At the DFT-r2SCAN level, Zr13Ta3N16 in No. 221 shows a mass density of 8.62 g/cm3, a formation energy ΔEcp relative to the most competing phases of 90 meV per atom, a cohesive energy of the solid of 7.20 eV/atom and a DOS(EF) of 0.31 per eV per atom.

According to DFT-r2SCAN, Sc3CO2 in C2/m has a mass density of 4.27 g/cm3, a formation energy ΔEcp relative to the most competing phases of 15 meV per atom, a cohesive energy of the solid of 6.77 eV/atom and a DOS(EF) of 0.23 per eV per atom.